Calculated properties

| compound | method | remark | segregation energy from the same defect in bulk NiSi (negative if bound) [eV] |
|---|---|---|---|
| diffusion of the pair of substitutional Ti and a vacancy on Ni sites along the (110) twin boundary in MnP-type NiSi | DFT (PBEsol) | not checked against measurements | -1.25 |